r2SCAN meta-GGA run on WC [P-6m2], F trapped at a vacancy of C, F next to 6 W and 8 C, including the vacancy's formation, F taken from HF with release of H2, removed C referred to the pure element (remark: not checked against measurements) finished: solution energy E_sol excluding zero-point energy = 3.18 eV, heat of solution with zero-point correction = 3.13 eV
r2SCAN meta-GGA run on AlRh [Pm-3m, no. 221], La incorporated on the Al sublattice (remark: not checked against measurements) finished: solution energy of La relative to bulk La and bulk Al = 3.83 eV